Computed values

ordered Tl2Se2.5Te0.5 (I4/m), at 0.5 GPa | r2SCAN | cell parameter a: 9.688 Å | c lattice constant: 5.921 Å | density ρ: 8.009 g/cm³ | average nearest-neighbor distance: 2.909 Å | shortest center-to-vertex distance in the Tl coordination polyhedron: 2.971 Å | distance from thallium to the furthest atom in its first coordination sphere: 3.197 Å
Mo3S2Se4 (P3m1) | r²SCAN+D3(BJ) | cell parameter a: 3.256 Å | c lattice constant: 19.78 Å | density ρ: 6.108 g/cm³ | average nearest-neighbor distance: 2.485 Å